Simulation summary

At the GW (G0W0 from r2SCAN) level, monoclinic Mg2HfTiN4 [P2/m] shows a calculated E_gap of 1.67 eV.